| Crystal | Space group | Functional | Remark | Result |
|---|---|---|---|---|
| Cu2CdGeSe2Te2 | C2 | SevenNet-l3i5 (machine-learned potential) | - | shear modulus (VRH average) 17.03 GPa; E_VRH 46.12 GPa; ν_VRH 0.354; polycrystalline longitudinal elastic wave velocity vl 3.642 km s⁻¹; transverse acoustic velocity vT in polycrystalline form 1.732 km s⁻¹; Debye temperature ΘD from the average sound velocity 194.5 K |
| Cd4Se3O | P-43m | vdW-DF-cx | - | shear modulus (VRH average) 6.19 GPa; E_VRH 17.99 GPa; largest normal-mode wavenumber at the simulation cell's Brillouin-zone center 382.1 1/cm; energy relative to the composition-weighted average of CdSe and CdO in their F-43m forms 59.39 meV per atom; ν_VRH 0.453; polycrystalline longitudinal elastic wave velocity vl 3.476 km s⁻¹ |
| Rb2KTlI4 | P2/m | PET-OMat-S (machine-learned potential) | - | shear modulus (VRH average) 5.00 GPa; E_VRH 12.87 GPa; ν_VRH 0.288; polycrystalline longitudinal elastic wave velocity vl 2.076 km s⁻¹; transverse acoustic velocity vT in polycrystalline form 1.132 km s⁻¹; Debye temperature ΘD from the average sound velocity 102.7 K |
| ScLiGaAl | Pmmm | SevenNet-l3i5 (machine-learned potential) | doubtful: it relaxed to a cell whose proportions differ from the given one's by over 8% | shear modulus (VRH average) 29.63 GPa; E_VRH 76.72 GPa; ν_VRH 0.295; polycrystalline longitudinal elastic wave velocity vl 5.365 km s⁻¹; transverse acoustic velocity vT in polycrystalline form 2.894 km s⁻¹; Debye temperature ΘD from the average sound velocity 370.9 K |
| KLi2Bi | Pmmn | SevenNet-0 (machine-learned potential) | - | shear modulus (VRH average) 7.71 GPa; E_VRH 20.27 GPa; largest normal-mode wavenumber at the simulation cell's Brillouin-zone center 349.9 1/cm; ν_VRH 0.314; polycrystalline longitudinal elastic wave velocity vl 2.756 km s⁻¹; transverse acoustic velocity vT in polycrystalline form 1.434 km s⁻¹ |
| Mg4Sn3GeSb8 | P1 | PET-OMAD-S (machine-learned potential) | - | shear modulus (VRH average) 15.17 GPa; E_VRH 40.29 GPa; ν_VRH 0.328; polycrystalline longitudinal elastic wave velocity vl 3.570 km s⁻¹; transverse acoustic velocity vT in polycrystalline form 1.806 km s⁻¹; Debye temperature ΘD from the average sound velocity 187.0 K |
| InAl4P2Sb3 | Cm | PET-OMat-S (machine-learned potential) | - | shear modulus (VRH average) 30.40 GPa; E_VRH 77.10 GPa; largest normal-mode wavenumber at the simulation cell's Brillouin-zone center 391.7 1/cm; ν_VRH 0.268; HV (empirical estimate) 4.591 GPa; polycrystalline longitudinal elastic wave velocity vl 4.893 km s⁻¹ |
| AgGaSn2 | P4/mmm | PET-MAD-S 1.6 (machine-learned potential) | - | shear modulus (VRH average) 9.92 GPa; E_VRH 27.99 GPa; elastic tensor component C11 76.57 GPa; elastic tensor component C12 46.69 GPa; elastic tensor component C13 41.56 GPa; elastic tensor component C33 60.08 GPa |
| Zr2TiO | C2/c | SevenNet-l3i5 (machine-learned potential) | - | shear modulus (VRH average) 44.45 GPa; E_VRH 122.0 GPa; largest normal-mode wavenumber at the simulation cell's Brillouin-zone center 367.3 1/cm; energy relative to the composition-weighted average of Zr3O and Ti3O in their R-3c forms 4.265 meV per atom; ν_VRH 0.372; polycrystalline longitudinal elastic wave velocity vl 6.014 km s⁻¹ |
| In3ScAl2Sb6 | Pmm2 | SevenNet-0 (machine-learned potential) | - | shear modulus (VRH average) 11.71 GPa; E_VRH 32.17 GPa; ν_VRH 0.374; polycrystalline longitudinal elastic wave velocity vl 3.504 km s⁻¹; transverse acoustic velocity vT in polycrystalline form 1.573 km s⁻¹; Debye temperature ΘD from the average sound velocity 162.5 K |
| Mg2CdHg4Se7 | R3m | PET-OMat-S+D3(BJ) (machine-learned potential) | - | shear modulus (VRH average) 13.94 GPa; E_VRH 38.14 GPa; elastic tensor component C11 72.32 GPa; elastic tensor component C12 38.84 GPa; elastic tensor component C13 33.95 GPa; elastic tensor component C33 73.32 GPa |
| Ga2Al3Sb5 | C2 | PET-OMAD-S (machine-learned potential) | - | shear modulus (VRH average) 28.18 GPa; E_VRH 70.70 GPa; ν_VRH 0.254; HV (empirical estimate) 4.256 GPa; polycrystalline longitudinal elastic wave velocity vl 4.236 km s⁻¹; transverse acoustic velocity vT in polycrystalline form 2.432 km s⁻¹ |
| CsNa2ScP2O8 | P-3m1 | SevenNet-l3i5 (machine-learned potential) | - | shear modulus (VRH average) 38.28 GPa; E_VRH 96.34 GPa; elastic tensor component C11 140.5 GPa; elastic tensor component C12 57.17 GPa; elastic tensor component C13 41.88 GPa; elastic tensor component C33 73.45 GPa |
| HfTi3Ge2 | I4mm | PET-OMAD-S (machine-learned potential) | - | shear modulus (VRH average) 56.69 GPa; E_VRH 147.6 GPa; elastic tensor component C11 156.4 GPa; elastic tensor component C12 122.9 GPa; elastic tensor component C13 76.92 GPa; elastic tensor component C33 258.9 GPa |
| MgInAlTe4 | I-4 | PET-OMat-S (machine-learned potential) | - | shear modulus (VRH average) 13.29 GPa; E_VRH 33.34 GPa; elastic tensor component C11 33.07 GPa; elastic tensor component C12 17.02 GPa; elastic tensor component C13 17.13 GPa; elastic tensor component C33 34.80 GPa |
| SnPt2S4Se2 | P3m1 | rVV10 | - | shear modulus (VRH average) 26.82 GPa; E_VRH 67.60 GPa; elastic tensor component C11 152.9 GPa; elastic tensor component C12 46.59 GPa; elastic tensor component C13 26.40 GPa |